hexagonal Ru (P63/mmc), adsorbed S* on the (0001) facet, S in a mid-terrace hcp site, bound to 3 terrace Ru atoms, one S per 8.1 Å of step, close-packed A step (square microfacet), unreconstructed vicinal (01-19) surface, alternating A and B steps, mean terrace width 10.5 Å | DFT (PBEsol) | z − z(unrelaxed terrace) 1.60 Å | minimum S-Ru distance 2.28 Å
Cu (Fm-3m), adsorbed atomic P on the (111) surface, unreconstructed, with the B step (close-packed, with a triangular microfacet), on the vicinal (332) surface with terraces 11.7 Å wide, one P per 7.6 Å of step, with P in the terrace's middle, in an fcc hollow, bonded to 3 Cu of the terrace | DFT (PBEsol) | z − z(unrelaxed terrace) 1.55 Å | minimum P-Cu distance 2.19 Å
cubic Ir (Fm-3m), solute element W at the (111)-oriented free surface, unreconstructed vicinal (332), close-packed B-type steps (triangular microfacet), terrace width 12.5 Å, one W per 8.1 Å of step length, W adatom at an hcp terrace site | DFT (PBEsol) | z − z(unrelaxed terrace) 1.68 Å | minimum W-Ir distance 2.35 Å